Simulation summary

r2SCAN meta-GGA run on Zr2AgGa2 [C2/m] finished: field gradient Vzz (Ag) = -4.36 ×10²¹ V/m², field gradient's asymmetry (Ag) = 0.94
r2SCAN meta-GGA run on monoclinic IrSnAs [#14] finished: field gradient Vzz (Sn) = 21.2 ×10²¹ V/m², field gradient's asymmetry (Sn) = 0.16, field gradient Vzz (As) = -8.34 ×10²¹ V/m², field gradient's asymmetry (As) = 0.32, quadrupole coupling size (As) = 62.7 MHz, highest NQR line (As) = 31.9 MHz
r2SCAN meta-GGA run on hexagonal CaLa2Ga6 [#191] finished: field gradient Vzz (Ca) = 0.64 ×10²¹ V/m², field gradient's asymmetry (Ca) = 0.00, quadrupole coupling size (Ca) = 0.628 MHz, highest NQR line (Ca) = 0.135 MHz, field gradient Vzz (La) = 2.66 ×10²¹ V/m², field gradient's asymmetry (La) = 0.00
r2SCAN meta-GGA run on LaFeC [C2/m] finished: field gradient Vzz (C) = -1.73 ×10²¹ V/m², field gradient's asymmetry (C) = 0.34
r2SCAN+rVV10 run on monoclinic Ba6AuN2 [#12] finished: field gradient Vzz (N) = 1.09 ×10²¹ V/m², field gradient's asymmetry (N) = 0.76, quadrupole coupling size (N) = 0.539 MHz, highest NQR line (N) = 0.507 MHz
r2SCAN+U run on rhombohedral ZnMn2GeO6 [#146] finished: field gradient Vzz (Zn) = 4.68 ×10²¹ V/m², field gradient's asymmetry (Zn) = 0.00, quadrupole coupling size (Zn) = 13.8 MHz, highest NQR line (Zn) = 4.14 MHz, field gradient Vzz (Ge) = 1.73 ×10²¹ V/m², field gradient's asymmetry (Ge) = 0.00
r2SCAN+rVV10 run on monoclinic Ag2HgGeTe2Se2 [#5] finished: field gradient Vzz (Ag) = -6.54 ×10²¹ V/m², field gradient's asymmetry (Ag) = 0.82, field gradient Vzz (Ge) = -1.39 ×10²¹ V/m², field gradient's asymmetry (Ge) = 0.36, quadrupole coupling size (Ge) = 6.61 MHz, highest NQR line (Ge) = 1.09 MHz
r2SCAN+rVV10 run on monoclinic C14H15NO3S [#4] finished: field gradient Vzz (N) = -9.84 ×10²¹ V/m², field gradient's asymmetry (N) = 0.32, quadrupole coupling size (N) = 4.86 MHz, highest NQR line (N) = 4.03 MHz, field gradient Vzz (S) = 3.46 ×10²¹ V/m², field gradient's asymmetry (S) = 0.32